DFT results

ωB97M-V//PBE0-D3(BJ) run on the gas-phase reaction GaMe2(iPr) → GaHMe2 + propene (remark: not checked against measurements) finished: Gibbs energy of reaction at 500 K and 1 bar = 12 kJ/mol, Gibbs energy of reaction at 700 K and 1 bar = -22 kJ/mol